| Compound | Space group | System | Functional | Bond length d of the most stretched Si–Si pair at a shear strain of 0% [angstrom] | Bond length d of the most stretched Si–Si pair at a shear strain of 1.4% [angstrom] | Bond length d of the most stretched Si–Si pair at a shear strain of 3.5% [angstrom] | Bond length d of the most stretched Si–Si pair at a shear strain of 7% [angstrom] | Bond length d of the most stretched Si–Si pair at a shear strain of 10.5% [angstrom] | Bond length d of the most stretched Si–Si pair at a shear strain of 14% [angstrom] |
|---|---|---|---|---|---|---|---|---|---|
| Si | No. 227 | under (001)[100] shear, all other stress components relaxed | r²SCAN | 2.356 | 2.361 | 2.370 | 2.385 | 2.400 | 2.411 |